First-principles data

With r2SCAN+rVV10, we obtain for AlPoAt (Pnma) a calculated energy gap of 1.8 eV.

With r2SCANh, we obtain for InAs (indium monoarsenide) a calculated energy gap of 0.5 eV. In experiments on it, the band gap is 0.36 eV (zinc blende).

Calculations on Ga2TaSbO8 (P2/c) with HSE06 yield a calculated energy gap of 4.2 eV.

Calculations on Zn2SiO4 (I-42d) with HSE06 yield a calculated energy gap of 4.7 eV. As measured, Zn2SiO4 (willemite, R-3) has a band gap of 5.4 eV.